First-principles data

1. La2Pd8As [Amm2]: r2SCAN meta-GGA unscreened plasma frequency 2.87 eV, √⟨v_F²⟩ 3.82 ×10⁵ m/s, ρ<sub>0λ</sub> product 25.0 ×10⁻¹⁶ Ω m², minimum plasma frequency 2.03 eV, largest intraband plasma frequency 3.77 eV, ρλ along the most favorable axis 14.9 ×10⁻¹⁶ Ω m²
2. V<sub>2</sub>NbSi<sub>6</sub> [No. 21]: r2SCAN meta-GGA V quadrupolar coupling constant C<sub>Q</sub> (absolute value) 2.73 MHz, highest V NQR frequency 0.537 MHz
3. Cs<sub>2</sub>TeOF<sub>4</sub> [No. 63]: r2SCAN meta-GGA mean net atomic charge of Cs from Bader analysis 0.92 e, mean net atomic charge of Te from Bader analysis 2.53 e, mean net atomic charge of O from Bader analysis -1.21 e, mean net atomic charge of F from Bader analysis -0.79 e
4. Sr3Cu4Ge4 [Immm]: r2SCAN meta-GGA imaginary part of the interband dielectric function at 0.5 eV 50, imaginary part of the interband dielectric function at 0.75 eV 25, imaginary part of the interband dielectric function at 1 eV 26, imaginary part of the interband dielectric function at 1.25 eV 15, imaginary part of the interband dielectric function at 1.5 eV 15, imaginary part of the interband dielectric function at 2 eV 8.6